Calculated properties

Formula; Space group; Functional; Remark; Energy of mixing from TiN and HfN in the P-6m2 structure [meV/atom]
rhombohedral Hf₂TiN₃; #155; PBE; doubtful: it includes the strain energy of another functional's geometry; 9.124